| crystal | space group | theory | average volume per atom [Å³ per atom] |
|---|---|---|---|
| GeScTi | No. 129 | r2SCAN+SOC | 18.5 |